| Crystal | Case | Functional | Remark | Result |
|---|---|---|---|---|
| reaction Co(Me-amd)* → Co(CH3NC(CH2)NCH3)* + H* on Si-terminated CoSi2(111) | Me-amd: N,N'-dimethylacetamidinate | harmonic transition-state theory on RPBE//rev-vdW-DF2 | - | log10 of the forward rate constant in s⁻¹ (200 °C) -10.4; log10 of the forward rate constant in s⁻¹ (300 °C) -6.6; log10 of the forward rate constant in s⁻¹ (400 °C) -3.9; log10 of the backward rate constant in s⁻¹ (300 °C, per site at unit coverages) 6.3 |
| *CCO → *C2 + *O over Cu(111) | - | harmonic transition-state theory on RPBE//rev-vdW-DF2 | - | log10 of the forward rate constant in s⁻¹ (200 °C) -24.4; log10 of the forward rate constant in s⁻¹ (300 °C) -18.1; log10 of the forward rate constant in s⁻¹ (400 °C) -13.6; log10 of the backward rate constant in s⁻¹ (300 °C, per site at unit coverages) 0.2 |
| the reaction CH3CH(CH3)O* + NH3* → CH3CH(CH3)OH* + NH2* on N/Ti-terminated TiN(100) | - | harmonic transition-state theory on optB88-vdW//rev-vdW-DF2 | the same calculation in rev-vdW-DF2 missed its lab check on barriers; the saddle has no imaginary mode on a rigid slab | log10 of the forward rate constant in s⁻¹ (200 °C, per site at unit coverages) 2.5; log10 of the forward rate constant in s⁻¹ (300 °C, per site at unit coverages) 4.4; log10 of the forward rate constant in s⁻¹ (400 °C, per site at unit coverages) 5.8 |
| scission of surface-bound CHNH into surface-bound CH and NH on Mo(111) | - | harmonic transition-state theory on rev-vdW-DF2 | this method missed its lab check on barriers | log10 of the forward rate constant in s⁻¹ (200 °C) 9.2; log10 of the forward rate constant in s⁻¹ (300 °C) 9.9; log10 of the forward rate constant in s⁻¹ (400 °C) 10.4; log10 of the backward rate constant in s⁻¹ (300 °C, per site at unit coverages) 1.7 |
| the reaction SiCl2OC(CH3)(CHC(CH3)(O))* → SiClOC(CH3)(CHC(CH3)(O))* + Cl* on Ni/Si-terminated NiSi(010) (axes b < a < c) | - | harmonic transition-state theory on rev-vdW-DF2 | this method missed its lab check on barriers | log10 of the forward rate constant in s⁻¹ (200 °C) 12.9; log10 of the forward rate constant in s⁻¹ (300 °C) 12.8; log10 of the forward rate constant in s⁻¹ (400 °C) 12.7; log10 of the backward rate constant in s⁻¹ (300 °C, per site at unit coverages) 6.1 |
| the reaction Ru(CH3C(CH)CHC(CH2)CH3)(EtCp)* → Ru(EtCp)* + CH3C(CH)CHC(CH2)CH3* on Ru(0001) | - | harmonic transition-state theory on rev-vdW-DF2 | this method missed its lab check on barriers; the barrier may be far too high, as the path may not begin at the reactant's lowest pose | log10 of the forward rate constant in s⁻¹ (200 °C) 9.3; log10 of the forward rate constant in s⁻¹ (300 °C) 9.9; log10 of the forward rate constant in s⁻¹ (400 °C) 10.4; log10 of the backward rate constant in s⁻¹ (300 °C, per site at unit coverages) 6.8 |
| the reaction H2* → 2 H* on Al-terminated θ-CuAl2(001) | - | harmonic transition-state theory on RPBE//rev-vdW-DF2 | - | log10 of the forward rate constant in s⁻¹ (200 °C) 2.8; log10 of the forward rate constant in s⁻¹ (300 °C) 4.0; log10 of the forward rate constant in s⁻¹ (400 °C) 4.7; log10 of the backward rate constant in s⁻¹ (300 °C, per site at unit coverages) 6.2; log10 of the reaction probability per collision from the gas (300 °C) -7.8 |
| decomposition of adsorbed Ta(NH₃)I₅ to adsorbed Ta(NH₂)I₅ and adsorbed H on the nitrogen-terminated (10-11) face of ε-TaN | - | harmonic transition-state theory on RPBE//rev-vdW-DF2 | further bonds break past the saddle | log10 of the forward rate constant in s⁻¹ (200 °C) 10.4; log10 of the forward rate constant in s⁻¹ (300 °C) 10.8; log10 of the forward rate constant in s⁻¹ (400 °C) 11.1; log10 of the backward rate constant in s⁻¹ (300 °C, per site at unit coverages) 0.6 |
| Ir(111): B2* → 2 B* | - | harmonic transition-state theory on rev-vdW-DF2 | this method missed its lab check on barriers | log10 of the forward rate constant in s⁻¹ (200 °C) 5.4; log10 of the forward rate constant in s⁻¹ (300 °C) 6.8; log10 of the forward rate constant in s⁻¹ (400 °C) 7.7; log10 of the backward rate constant in s⁻¹ (300 °C, per site at unit coverages) 5.5 |
| reaction Al(Cp)* → Al* + (Cp)* on Al/Ni-terminated NiAl(110) | - | harmonic transition-state theory on RPBE//rev-vdW-DF2 | - | log10 of the forward rate constant in s⁻¹ (200 °C) -10.9; log10 of the forward rate constant in s⁻¹ (300 °C) -6.8; log10 of the forward rate constant in s⁻¹ (400 °C) -4.0; log10 of the backward rate constant in s⁻¹ (300 °C, per site at unit coverages) 10.3; log10 of the reaction probability per collision from the gas (300 °C) -8.7 |
| dissociation of adsorbed CH₂OH into adsorbed HCHO and an adsorbed H atom on Al-terminated γ-TiAl(110) | - | harmonic transition-state theory on optB88-vdW//rev-vdW-DF2 | the same calculation in rev-vdW-DF2 missed its lab check on barriers | log10 of the forward rate constant in s⁻¹ (200 °C) 8.9; log10 of the forward rate constant in s⁻¹ (300 °C) 9.6; log10 of the forward rate constant in s⁻¹ (400 °C) 10.0; log10 of the backward rate constant in s⁻¹ (300 °C, per site at unit coverages) -3.9 |
| reaction Rh(acac)* + H* → Rh* + Hacac* on Rh(211) | Hacac: acetylacetone (enol), acac: acetylacetonate | harmonic transition-state theory on rev-vdW-DF2 | this method missed its lab check on barriers; the saddle is only one stage's, and another may be higher; DFT didn't follow the whole path | log10 of the forward rate constant in s⁻¹ (200 °C, per site at unit coverages) 3.0; log10 of the forward rate constant in s⁻¹ (300 °C, per site at unit coverages) 4.7; log10 of the forward rate constant in s⁻¹ (400 °C, per site at unit coverages) 6.0; log10 of the backward rate constant in s⁻¹ (300 °C, per site at unit coverages) 8.3 |
| decomposition of surface-bound Si₃H₈ to surface-bound SiH₃SiH₂ and SiH₃ on silicon-terminated NiSi₂(111) | - | harmonic transition-state theory on optB88-vdW//rev-vdW-DF2 | the same calculation in rev-vdW-DF2 missed its lab check on barriers | log10 of the forward rate constant in s⁻¹ (200 °C) 2.4; log10 of the forward rate constant in s⁻¹ (300 °C) 4.1; log10 of the forward rate constant in s⁻¹ (400 °C) 5.3; log10 of the backward rate constant in s⁻¹ (300 °C, per site at unit coverages) -4.5; log10 of the reaction probability per collision from the gas (300 °C) -7.2 |
| the reaction CH2C(CH)NC(CH3)NC(CH2)CH2* → CH2C(CH2)NC(CH3)NCCH2* + CH* on Ni-terminated δ-Ni2Si(100) (axes b < a < c) | - | harmonic transition-state theory on rev-vdW-DF2 | this method missed its lab check on barriers | log10 of the forward rate constant in s⁻¹ (200 °C) -1.3; log10 of the forward rate constant in s⁻¹ (300 °C) 1.3; log10 of the forward rate constant in s⁻¹ (400 °C) 3.1; log10 of the backward rate constant in s⁻¹ (300 °C, per site at unit coverages) 7.6 |
| reaction WF₆* + SiI₃* → WF₅* + SiFI₃* on the Si-terminated tetragonal WSi₂(112) surface | - | harmonic transition-state theory on rev-vdW-DF2 | this method missed its lab check on barriers; DFT didn't follow the whole path; further bonds break past the saddle | log10 of the forward rate constant in s⁻¹ (200 °C, per site at unit coverages) 3.0; log10 of the forward rate constant in s⁻¹ (300 °C, per site at unit coverages) 4.7; log10 of the forward rate constant in s⁻¹ (400 °C, per site at unit coverages) 5.8; log10 of the backward rate constant in s⁻¹ (300 °C, per site at unit coverages) 7.0 |
| the reaction CHCHC* → CCHC* + H* on Co(0001) | - | harmonic transition-state theory on RPBE//rev-vdW-DF2 | - | log10 of the forward rate constant in s⁻¹ (200 °C) 6.5; log10 of the forward rate constant in s⁻¹ (300 °C) 7.7; log10 of the forward rate constant in s⁻¹ (400 °C) 8.6; log10 of the backward rate constant in s⁻¹ (300 °C, per site at unit coverages) 8.5 |
| formation of CH* and C* from CHC* on the Si-terminated (011) facet of RhSi in the MnP structure (axis convention b < a < c) | - | harmonic transition-state theory on rev-vdW-DF2 | this method missed its lab check on barriers | log10 of the forward rate constant in s⁻¹ (200 °C) -14.7; log10 of the forward rate constant in s⁻¹ (300 °C) -9.8; log10 of the forward rate constant in s⁻¹ (400 °C) -6.4; log10 of the backward rate constant in s⁻¹ (300 °C, per site at unit coverages) 3.1 |
| SiI₃* dissociation to SiI₂* + I* over the Ru/Si-terminated CsCl-type RuSi(110) slab | - | harmonic transition-state theory on r2SCAN+rVV10//rev-vdW-DF2 | the same calculation in rev-vdW-DF2 missed its lab check on barriers | log10 of the forward rate constant in s⁻¹ (200 °C) 9.4; log10 of the forward rate constant in s⁻¹ (300 °C) 10.0; log10 of the forward rate constant in s⁻¹ (400 °C) 10.4; log10 of the backward rate constant in s⁻¹ (300 °C, per site at unit coverages) 10.7 |
| *AlClI₃ → *AlClI₂ + *I on Al₃Ta(110) (Al-terminated) | - | harmonic transition-state theory on rev-vdW-DF2 | this method missed its lab check on barriers; a bond is so stretched that an adsorbate may be little more than its pieces | log10 of the forward rate constant in s⁻¹ (200 °C) 11.9; log10 of the forward rate constant in s⁻¹ (300 °C) 11.9; log10 of the forward rate constant in s⁻¹ (400 °C) 12.0 |
| the reaction SiH2F* → SiHF* + H* on Si-terminated PtSi(011) (axes b < a < c) | - | harmonic transition-state theory on rev-vdW-DF2 | this method missed its lab check on barriers | log10 of the forward rate constant in s⁻¹ (200 °C) 7.8; log10 of the forward rate constant in s⁻¹ (300 °C) 8.5; log10 of the forward rate constant in s⁻¹ (400 °C) 9.0; log10 of the backward rate constant in s⁻¹ (300 °C, per site at unit coverages) 6.0 |
| reaction of Rh(CH₃CH(CH₂)CH₃)Cl₂* with H* to form RhCl₂* and CH₃CH(CH₃)CH₃* on Al/Rh-terminated RhAl(110) | - | harmonic transition-state theory on optB88-vdW//rev-vdW-DF2 | the same calculation in rev-vdW-DF2 missed its lab check on barriers | log10 of the forward rate constant in s⁻¹ (200 °C, per site at unit coverages) 5.5; log10 of the forward rate constant in s⁻¹ (300 °C, per site at unit coverages) 6.9; log10 of the forward rate constant in s⁻¹ (400 °C, per site at unit coverages) 7.9; log10 of the backward rate constant in s⁻¹ (300 °C, per site at unit coverages) 1.3 |
| reaction Sc(cyclo[C(CH2)CHCHCHCH])* → Sc* + cyclo[C(CH2)CHCHCHCH]* on Al/Sc-terminated Al3Sc(111) precovered with 12.1 N per nm² | A = 1.16 nm² | harmonic transition-state theory on rev-vdW-DF2 | this method missed its lab check on clean surfaces' barriers; the surface itself rearranges; the layer rearranges into a lower form than its reference; the layer has a lower arrangement that the search missed; counts from the reactant's rearranged layer; the top may be too high, as its layer is in a higher form than the reactant's; may include a further rebuilding of the surface | log10 of the forward rate constant in s⁻¹ (200 °C) -15.8; log10 of the forward rate constant in s⁻¹ (300 °C) -10.8; log10 of the forward rate constant in s⁻¹ (400 °C) -7.3 |
| reaction of adsorbed MoI with adsorbed H to give adsorbed Mo and adsorbed HI on the Si-terminated (110) surface of Mo₃Si | - | harmonic transition-state theory on r2SCAN+rVV10//rev-vdW-DF2 | the same calculation in rev-vdW-DF2 missed its lab check on barriers; probably too high; no saddle, and the path may rise further | log10 of the forward rate constant in s⁻¹ (200 °C, per site at unit coverages) -6.6; log10 of the forward rate constant in s⁻¹ (300 °C, per site at unit coverages) -2.9; log10 of the forward rate constant in s⁻¹ (400 °C, per site at unit coverages) -0.2; log10 of the backward rate constant in s⁻¹ (300 °C, per site at unit coverages) 12.6 |
| dissociation of adsorbed HfBr₃ into adsorbed HfBr₂ and Br on the Hf/N-terminated HfN(100) surface | - | harmonic transition-state theory on optB88-vdW//rev-vdW-DF2 | the same calculation in rev-vdW-DF2 missed its lab check on barriers; the program warned about an electronic state | log10 of the forward rate constant in s⁻¹ (200 °C) 10.0; log10 of the forward rate constant in s⁻¹ (300 °C) 10.4; log10 of the forward rate constant in s⁻¹ (400 °C) 10.7; log10 of the backward rate constant in s⁻¹ (300 °C, per site at unit coverages) 8.4 |